Calculated properties

Compound	Space group	Method	Calculated band gap E_g [eV]
B7Se2	C2/m	DFT-HSE06	0.00
Rb2Sn2O3	R-3m, rhombohedral	an optimally tuned hybrid with spin-orbit coupling	2.31
SnNb3S6	P6322	DFT-HSE06	0.00
Cr2RhVS6	R-3, rhombohedral	r2SCAN+rVV10	0.74
KLi(N3)2	C2/m, monoclinic	DFT-r2SCAN	4.42
YCuAs2	P21/m, monoclinic	DFT-HSE06	0.00
B3 MgS	-	DFT-HSE06	4.59
Tl3SbTe3	R3m, rhombohedral	DFT-HSE06	0.84
Hf3Zr5Si8O32	C222	evGW0	7.80
Mn2Mo2O7F2	P2/m, monoclinic	r2SCAN+U	0.90
Sr2SiO3(CO3)	P21	DFT-HSE06	6.25
RbLuHgF6	P-6, hexagonal	DFT-r2SCAN	3.73